First-principles data

When interstitial N in BN (F-43m) (charge +1, spin 1, about D2d symmetry, nucleus: B with 4 N at 1.55 to 1.56 Å, 6.04 Å from the atom with the most spin, mean of 8 alike) is calculated with HSE06 (remark: in a test radical the isotropic part was over 25% off the all-electron value), the ¹¹B Fermi contact term A$_{iso}$ is 0.87 MHz and the ¹¹B anisotropic hyperfine constant b (A∥ = a + 2b) is 0.07 MHz.